Calculated properties

splitting of SiBr₃CH₃* into SiBr₃* and CH₃* on the silicon-terminated (021) face of ZrSi₂ (c the shortest axis, b the longest) by optB88-vdW//rev-vdW-DF2 (remark: the same calculation in rev-vdW-DF2 missed its lab check; only an estimate, as no saddle converged; further bonds break past the saddle) => energy barrier for the surface reaction from the adsorbed initial state 1.16 eV, apparent activation energy relative to the gas-phase reactant 0.54 eV
the gas-phase abstraction Cu(P(CH3)3)(acac) + Cl → Cu(P(CH2)(CH3)2)(acac) + HCl, acac: acetylacetonate by ωB97X-D3(BJ) => Hirshfeld partial charge on the Cu atom of the first product 0.46 e, newly formed Cl–H bond distance in product 2 1.28 Å, Cl-H Mayer BO (bond formed, product 2) 0.99, Hirshfeld charge on Cl in the second product -0.13 e
hydroxylated hexagonal La₂O₃(0001) with a surface OH concentration of 10.0 × 10¹⁴ cm⁻², C atom (in C4H12N2Zr; bonded to 3 H and N; one of 4 alike) of the adsorbed product of the step O-H* + O-Zr(NMe2)3* → (O)2Zr(NMe2)2* + HNMe2 (earlier: Zr(NMe2)4 binds at O-H and loses NMe2 as HNMe2), θ = 0.83 nm⁻² by r²SCAN ΔSCF on r²SCAN+rVV10 geometries (remark: not checked against measurements; one of several forms of this termination; the surface is metastable, as it has a lower form; the product may have lower forms) => initial-state part of the C 1s shift (relative to C bonded to 3 H and N in gaseous Zr(NMe2)4, a mean over 8 such atoms) -0.85 eV
V_O near the Al₂O₃/In₀.₅Ga₀.₅As(001) interface (As-terminated In₀.₅Ga₀.₅As), interface 1 (upper In₀.₅Ga₀.₅As(001), As-terminated, against Al₂O₃) + 1.8 Å into a-Al₂O₃, site with 4 bonded Al by HSE (remark: one site in one model) => M_tot (spin) for charge state -2 0.00 μ_B, R_min(Al-Al) across the vacancy (charge -2) 2.47 Å
amorphous In-Ga-Zn oxide (In:Ga:Zn = 2:3:1), Ga atom (neighbours O at 1.84, 1.85, 2.06 and 2.09 Å; H at 1.60 Å; nearest metal Zn at 2.98 Å; 1.6 Å from the defect) at an O vacancy holding one H (charge -1; as H on metal; the missing O was bonded to 3 In and 1 Ga; nearest metals Ga at 2.0 Å, In at 2.3 Å, In at 2.3 Å, In at 2.4 Å and Ga at 2.8 Å) by r²SCAN (remark: not checked against measurements; a learned potential made the glass; it may ionize in a larger cell; metals trap two of the electrons, and in HSE06 such forms are almost never as stable as charge +1; includes a lasting rearrangement of the glass; without the cell's charged background, about 0.2 eV higher per unit of positive charge; with the core hole its sign may differ) => Ga 1s binding energy shift without final-state effects, relative to the Ga average in the defect-free film -0.27 eV, initial-state Ga 1s core-level binding energy shift relative to the same atom in the defect-free structure -0.19 eV
V2N (space group P-31m), Au migration by the interstitial mechanism by optB86b-vdW on r²SCAN geometries (remark: not checked against measurements) => in-plane migration barrier, (001) plane 2.22 eV, activation energy for migration in three dimensions 3.07 eV, solution energy at the highest saddle point, relative to bulk Au 8.20 eV
iridium (space group Fm3̄m, no. 225), isolated [111] nanowire with a diameter of 0.81 nm, made, 24 atoms per period by RPBE on rescaled r²SCAN geometries (remark: functionals differ widely on its moments) => summed site magnetic moments Σm_i per 24-atom cell 0.05 μ_B
a-SiC:H with 42 at.% H (modeled as Si₄₀C₄₄H₆₀), reaction Si-C + HBr → Si-Br + H-C of one molecule with one Si-C bond, at one 1.88 Å bond picked as typical, with the attacked Si bonded to 3 C and 1 Si, and the leaving C to 2 H and 2 Si at angles of 101°, 113° and 116° to the bond, in the product by r²SCAN+rVV10 (remark: the glass is a bond-switching model) => Bader atomic charge Q of the attacked silicon centre 1.79 e, AIM charge on the departing carbon atom -0.72 e, Bader charge on the Br atom of the molecule -0.66 e, AIM charge on the hydrogen atom being transferred 0.04 e
bare (111)-oriented gold surface, ordered monolayer of the phosphonic acid C11H25O3P (R-PO(OH)2 → RPO3H* + ½ H2, R = undecyl), surface density 3.92 molecules per nm², 2 in each cell by rev-vdW-DF2 (remark: not checked against measurements; without the herringbone reconstruction) => per-molecule reaction energy ΔEr (from the uncoated surface and gaseous reactant, ΔEr < 0 favorable) -1.23 eV, area-normalized reaction energy with respect to the uncoated substrate and the vapor (negative values favorable) -4.8 eV/nm², substrate work function before coating 5.49 eV
MgO (space group Fm-3m), B on Mg's site next to a vacancy of O, charge 0, Cs symmetry, local vibrational mode: the highest of 2 by r²SCAN (remark: its lab check passed, but had no case like this) => harmonic vibrational frequency shift on substituting ¹⁰B for the defect's ¹¹B 20.1 cm^-1
acid–base equilibrium [Y(C₂H₄NO₂)(H₂O)₆]²⁺ ⇌ H⁺ + [Y(C₂H₄NO₂)(OH)(H₂O)₅]⁺ in aqueous medium, ligand, in any protonation state: glycinate by ωB97M-V/SMD//B3LYP-D4 with 12 explicit outer waters plus a DLPNO-CCSD(T) correction found without them (remark: the same calculation in ωB97M-V/SMD missed its lab check; the method's mean absolute error on like measurements is 1.9 log units) => pK_a at 25 °C 7.8
Si₃N₄(0001) (β phase, clean surface), band of the N-C stretch of CH3 bonded to N (mixed with the N-C stretch of CH2 bonded to C and N; the higher in wavenumber of 2 such; one mode per cell) at the reacting site after the step Hf(NEtMe)4 → Hf(NEtMe)3* + NEtMe*, 1.5 nm² surface cell by GGA-PBEsol (remark: such values missed their lab check in r2SCAN+rVV10; the product may have lower forms) => harmonic vibrational wavenumber ν̃ 1016 cm^-1
cleavage of the Si–C bond in Si(OSiH₃)₂(OH)-CH₃, a molecular model of low-k organosilicate glass, by aqueous H₃PO₄, adduct-free direct pathway, 1 M etchant, 3 added explicit waters by ωB97M-V/C-PCM//B3LYP-D4 (remark: this method missed its lab check) => Gibbs free energy of the reactant complex relative to the separated reactants at 25 °C 27.8 kJ/mol, ΔG‡ relative to separated reactants for Si-O bond formation, Si-C bond breaking and 3 H transfers, 25 °C 194.3 kJ/mol, ΔG(separated reactants → product complex) at 25 °C -70.6 kJ/mol
α-cristobalite SiO2(101) with 4.9 single silanols per nm², band of the Si-O stretch of OH bonded to Si (mixed with the bend of OH bonded to Si; motion of the slab's own bonds; 5 modes per cell) at the reacting site before the step O-H* + HfCp(NMe2)3 → O-Hf(NMe2)3* + CpH, 1.6 nm² cell by rev-vdW-DF2 => mean bond distance of the stretching bonds 1.644 Å
Si₀.₅Ge₀.₅(100)-(2×1):Cl with one Cl per dimer atom, C atom (in C2H6Ga; bonded to 3 H and Ga; one of 2 alike) of reacted GaMe3 (split into C2H6ClGa (with Cl from the slab, on Cl) and CH3 (on Ge)), θ = 0.82 nm⁻² by HSE06 ΔSCF on r²SCAN+rVV10 geometries (remark: its lab check passed, but had no case like this; one random arrangement of the alloy; other products may be lower) => binding energy Eb of the carbon 1s level with respect to the vacuum level of the surface without adsorbates (calibrated to one measured line) 289.12 eV
monoclinic zirconia (space group P2₁/c, no. 14), pair made of calcium incorporated on the zirconium sublattice and titanium incorporated on the zirconium sublattice, charge -1, spin 1/2, about C1 symmetry, nucleus: Zr with 7 O at 1.99 to 2.35 Å, 2.19 Å from the atom with the most spin by HSE (remark: this charge is never the stable one; the isotropic part is numerically unsure by about 3 MHz; the isotropic part lacks core polarization) => ⁹¹Zr Fermi contact term A_iso 13.1 MHz
bare Cu(100), recoil ejection of Cu from the surface, kick 50° from the outward normal at a random open azimuth to the Cu atom, which has 8 Cu-Cu bonds to the surface and is outermost, 1.01 nm² cell at 0 K by r²SCAN+rVV10 on r²SCAN geometries (remark: the same calculation in r2SCAN missed its lab check on differences between elements' cohesive energies) => unrelaxed removal energy of neutral Cu (all atoms fixed) 4.80 eV
amorphous In-Ga-Zn oxide (In:Ga:Zn = 1:2:1), metal with a share of the trapped electrons at an O vacancy holding one H (charge -1; with two electrons trapped on metals) by HSE06 ΔSCF on r²SCAN geometries (remark: not checked against measurements; a learned potential made the glass; without the cell's charged background, about 0.2 eV higher per unit of positive charge; some sites may ionize in a larger cell; some sites aren't minima in HSE06; some sites include a lasting rearrangement of the glass; most sites are probably less stable than at charge +1) => average In 3d chemical shift for indium bonded to 3 O (3 sites, relative to the mean indium binding energy in the defect-free film) -0.75 eV, average In 3d chemical shift for indium bonded to 4 O (13 sites, relative to the mean indium binding energy in the defect-free film) -0.52 eV, average In 3d chemical shift for indium bonded to 5 O (3 sites, relative to the mean indium binding energy in the defect-free film) -0.68 eV
amorphous In-Ga mixed oxide with a molar In-to-Ga ratio of 1:2, O atom (bonded to 2 In and 2 Ga; 2.92 Å from the defect) at interstitial H (charge -1; as H on metal; nearest metals Ga at 1.6 Å, In at 2.5 Å, Ga at 2.7 Å, Ga at 2.8 Å and In at 3.5 Å) by r²SCAN (remark: not checked against measurements; a learned potential made the glass; usually not the lowest form at this charge; includes a lasting rearrangement of the glass; without the cell's charged background, about 0.2 eV higher per unit of positive charge; with the core hole its sign may differ) => O 1s binding energy shift without final-state effects, relative to the O average in the defect-free film -0.06 eV, initial-state O 1s core-level binding energy shift relative to the same atom in the defect-free structure -0.19 eV
beta-gallium oxide, arsenic incorporated on the gallium sublattice, 4-fold O-coordinated Ga site, mean distance 1.84 Å, total magnetic moment 0 μB for q = +2 and 1 μB for q = +1 by DD-r²SCAN (remark: one charge is never the lowest (negative U)) => mass-weighted displacement ΔQ between charge states +2 and +1 3.11 amu^½ Å, maximum atomic displacement between charge states +2 and +1 0.35 Å
structural model 4 of SiO₂ on (001)-oriented Si, added F atom (bonded to 1 Si at 1.57 Å; 4.2 Å into the amorphous SiO2 from the interface) at a Si dangling bond (backed by three O) with added F (charge 0; 4.0 Å into the amorphous SiO2 from the interface) in a stack by HSE06 ΔSCF (remark: atoms' shifts narrowly missed their lab check; one small model of the interface) => F 1s BE (vs. Si VBM, calibrated to one measured peak) 686.17 eV
the gas-phase ligand exchange BCl2CH3 + Al(CH3)3 → BCl(CH3)2 + Al(CH3)2Cl by transition-state theory with Eckart tunneling on r²SCAN-D4//ωB97X-D3(BJ) (remark: not checked against measurements; overstated, as the saddle lies below the reactants) => log10 k at 100 °C (high-pressure limit, k in cm³ molecule⁻¹ s⁻¹) -14.1, log10 k at 200 °C (high-pressure limit, k in cm³ molecule⁻¹ s⁻¹) -14.2, log10 k at 300 °C (high-pressure limit, k in cm³ molecule⁻¹ s⁻¹) -14.3, log10 k at 400 °C (high-pressure limit, k in cm³ molecule⁻¹ s⁻¹) -14.3
interstitial H in amorphous In-Zn oxide (In:Zn = 1:3), mean over samples, Fermi level at the conduction band minimum, against ½H2 by HSE (remark: a learned potential made the glass; the activation energy is too high, to judge by measurements) => E_f + Em (lowest formation energy, long-range migration barrier), q = +1 0.02 eV
o-phase HfO₂(100) on an amorphous SiO₂ layer, O atom (bonded to 1 Si at 1.60 Å and 1 Hf at 2.06 Å with an angle of 103°; 2.6 Å from the defect's centre; 0.9 Å into the amorphous SiO2 from the interface) at interstitial H (charge -1; 1.1 Å into the orthorhombic HfO2 from the interface) in a stack by HSE06 ΔSCF (remark: atoms' shifts narrowly missed their lab check; one small model of the interface; includes this model's interface dipole) => O 1s BE shift with respect to the mean line of pristine o-HfO₂ -0.73 eV
IGZO (space group P2/m, no. 10), pair made of tin incorporated on the gallium sublattice and a zinc-on-gallium antisite, Ga and Zn ordered in rows, charge +1, spin 1/2, about C1 symmetry, nucleus: Sn with 5 O at 1.97 to 2.06 Å, part of the defect, 4.03 Å from the atom with the most spin by HSE (remark: the isotropic part lacks core polarization) => smallest-magnitude principal value of the ¹¹⁹Sn hyperfine tensor 18.7 MHz, intermediate-magnitude principal value of the ¹¹⁹Sn hyperfine tensor 19.9 MHz, principal ¹¹⁹Sn hyperfine coupling constant of largest magnitude 20.4 MHz
a single Mg adatom on Rh(100) by transition-state theory on PBEsol with r²SCAN+rVV10's prefactor (remark: the same calculation in r2SCAN+rVV10 missed its lab check on barriers) => surface-diffusion hop rate per path, lowest-barrier direction, 25 °C 6700 s⁻¹, surface-diffusion hop rate per path, lowest-barrier direction, 100 °C 400000 s⁻¹, surface-diffusion hop rate per path, lowest-barrier direction, 250 °C 4.3e+07 s⁻¹, surface-diffusion hop rate per path, lowest-barrier direction, 400 °C 5.7e+08 s⁻¹
interstitial F at the metastable form of the coincidence interface of RuAl(110) with O-terminated α-quartz SiO2(0001), one solute atom per 1.26 nm², matched at 10:6 surface cells, rotated by 0°, SiO2 strained by 1.1% and -1% by GGA-PBEsol (remark: the same calculation in r2SCAN missed its lab check; an idealized interface, with no sites tried inside the SiO2; the partner has distorted; the clean interface may be only metastable; the interface was relaxed in a higher electronic state; the fracture surfaces are metastable; the conductor would break within itself first; the bare oxygen-rich face may have a lower form) => Rice-Wang strengthening energy per solute atom (positive = strengthening, negative = embrittling), solute remaining on the RuAl surface -0.88 eV
wurtzite aluminum nitride, iron incorporated on the aluminum sublattice, charge +1, spin 2, about C3v symmetry, nucleus: Al with 4 N at 1.87 to 1.95 Å, 3.12 Å from the atom with the most spin, mean of 3 alike by PBEsol on HSE06 geometries => quadrupole coupling constant CQ(²⁷Al) 6.01 MHz, atomic spin population (Voronoi partitioning) 0.011 electrons
gas-phase protolysis Sc(MeCp)3 + CH3OH → Sc(CH3O)(MeCp)2 + MeCpH, MeCpH: 1-methylcyclopentadiene by r²SCAN-D4//ωB97X-D3(BJ) (remark: the same calculation in ωB97M-V missed its lab check on activation energies) => enthalpic barrier at 298 K from infinitely separated reactants along the singlet reaction path -48.7 kJ/mol
amorphous In-Zn mixed oxide with a molar In-to-Zn ratio of 2:1, O atom (bonded to 3 In and 1 Zn; 3.92 Å from the defect) at interstitial H (charge -1; as H on metal; nearest metals In at 1.8 Å, In at 1.9 Å, Zn at 2.6 Å, In at 3.2 Å and Zn at 3.5 Å) by r²SCAN (remark: not checked against measurements; a learned potential made the glass; usually not the lowest form at this charge; without the cell's charged background, about 0.2 eV higher per unit of positive charge; with the core hole its sign may differ) => O 1s binding energy shift without final-state effects, relative to the O average in the defect-free film 0.24 eV, initial-state O 1s core-level binding energy shift relative to the same atom in the defect-free structure -0.21 eV
reaction Al(CH3CH(CH2)CH3)3* → Al(CH3CH(CH2)CH3)2* + CH3CH(CH2)CH3* on Al-terminated θ-CuAl2(001) precovered with 1.6 Me-amd per nm², 1.83 nm² cell, Me-amd: N,N'-dimethylacetamidinate by rev-vdW-DF2 => Al–C distance in the transition state, breaking bond 2.63 Å, transition-state imaginary-mode wavenumber with immobile slab atoms, sign dropped 86 cm^-1, net adsorbate charge at the transition state from Bader analysis -0.55 e, zero-point energy correction to the forward activation energy 0.00 eV
Ge dangling bond bonded to two Si atoms and one Ge atom near the interface between SiO₂ and fully relaxed Si₀.₅Ge₀.₅(001), 0.9 Å into the Si0.5Ge0.5 from interface 1, total charge 0, reaction: Ge• + HF → Ge-F + H by LC-ωPBE (remark: one path at one site in one model; not checked against measurements) => reaction energy ΔEr with non-interacting reactants and non-interacting products 0.91 eV